Calculated properties

According to r2SCAN+D3(BJ), C6H12N4O8Sn (P-1) has a G_VRH of 3.38 GPa, a VRH Young's modulus of 9.06 GPa and a VRH Poisson's ratio of 0.341. At the hybrid DFT (HSE06) level, Cs2F6Fe (P-3m1) (spins alternating (10-11) planes) shows a highest spin magnetic moment among all atomic sites of 3.545 Bohr magnetons. According to hybrid DFT (HSE06), TlFeSe2 (C2/m) (-1% uniaxial strain along [010]) (remark: not the ground state; doubtful) has a strain-induced change in total energy of 0.644 meV per atom and a uniaxial stress σ (positive in tension) of -0.766 GPa. At the DFT (r2SCAN) level, As2B5P3 (C2) shows a volume of 12 Å^3/atom.